Computed values

DD-RSH-CAM run on LiNbO3-type TaLiO3, fluorine-for-oxygen substitution (F(O)) (remark: this method missed its lab check) finished: ε(0/+) − Ev = 5.94 eV, Ec − ε(0/+) = 0.69 eV
DFT-r2SCAN run on monoclinic ZrO2 in #14, mercury-for-zirconium substitution (Hg(Zr)), net spin moment: 0 μB for charge 0, 1 μB for charge -1, metastable defect configuration for charge 0 (remark: one charge is never the lowest (negative U); this method missed its lab check) finished: ε(-/0) − Ev = 0.39 eV, Ec − ε(-/0) = 3.76 eV
rev-vdW-DF2 run on W-site Ru in free-standing 2H-WSe2 single layer (remark: such values missed their lab check) finished: ε(+/2+) − Ev = -0.34 eV, Ec − ε(+/2+) = 1.94 eV, (+2/+1) charge transition level relative to the vacuum level = -5.65 eV, ε(0/+) − Ev = 0.42 eV, Ec − ε(0/+) = 1.18 eV, (+1/0) charge transition level relative to the vacuum level = -4.90 eV
rev-vdW-DF2 run on W-site Co paired with a neighbouring S vacancy in free-standing ML 2H-WS2 (remark: such values missed their lab check) finished: ε(0/+) − Ev = 0.29 eV, Ec − ε(0/+) = 1.57 eV, (+1/0) charge transition level relative to the vacuum level = -5.64 eV, ε(-/0) − Ev = 1.29 eV, Ec − ε(-/0) = 0.57 eV, (0/-1) charge transition level relative to the vacuum level = -4.63 eV
HISS run on AlN, ruthenium-for-aluminum substitution (Ru(Al)), spin-polarized, total moment 2 μB at charge state -1 and 3 μB at charge state -2 (remark: the spin is unsure; this method missed its lab check) finished: ε(2-/-) − Ev = 4.74 eV, Ec − ε(2-/-) = 1.88 eV
G0W0 from r2SCAN + r2SCAN relaxation energies run on HfO2 in P42/nmc, Sn on Hf's site (remark: the host's gap may be too narrow; the carriers probably lie mostly on the host's atoms; not converged with the cell's size; not checked against measurements) finished: ε(2-/0) − Ev = 4.42 eV
DFT-HSE06 run on Al7ScN8 in #8, zinc in an interstitial position (Zn(i)), chemically ordered alloy (remark: a lower state may be missing; the host's gap may be too narrow; this method missed its lab check) finished: ε(0/2+) − Ev = 3.78 eV, Ec − ε(0/2+) = 1.60 eV
DFT-r2SCAN run on excess Al atom in BPSG with B:P:Si = 3:2:14, mean of per-cell minimum-energy sites (remark: not checked against measurements; the glass is a bond-switching model) finished: ε(+/3+) − Ev = 0.69 eV, ε(0/+) − Ev = 3.53 eV
r2SCAN with HSE06 band edges + a polaron self-interaction correction run on GaInZnO4 in #160, sodium-for-gallium substitution (Na(Ga)) (remark: the host's gap may be too narrow; the carriers probably lie mostly on the host's atoms) finished: ε(2-/-) − Ev = 1.64 eV, Ec − ε(2-/-) = 1.39 eV
HISS run on 4H-SiC, carbon interstitial (C(i)), spin-polarized, total moment 0 μB at charge state +2 and 1 μB at charge state +1 (remark: this method missed its lab check) finished: ε(+/2+) − Ev = 1.17 eV, Ec − ε(+/2+) = 2.51 eV
G0W0 from r2SCAN + r2SCAN+rVV10 relaxation energies run on InP, bismuth-for-indium substitution (Bi(In)) (remark: spin-orbit coupling matters here, and is left out; a charge may not be stable; not converged with the cell's size; not checked against measurements) finished: ε(+/2+) − Ev = 0.26 eV
dielectric-dependent range-separated hybrid r2SCAN run on extra Au atom on the Se side of free-standing Janus monolayer WSSe in the 2H phase (remark: such values missed their lab check) finished: ε(0/+) − Ev = 0.35 eV, Ec − ε(0/+) = 2.41 eV, (+1/0) charge transition level relative to the vacuum level = -5.76 eV, ε(-/0) − Ev = 1.97 eV, Ec − ε(-/0) = 0.80 eV, (0/-1) charge transition level relative to the vacuum level = -4.15 eV